{"compound": "1T-ZrTe2", "space_group": "P-3m1", "system": "Hf substituting for Zr, 1 in 9", "method": "HSE06+D3(BJ)", "DOS within ~0.4 eV of E_F [states/eV per atom]": 0.160}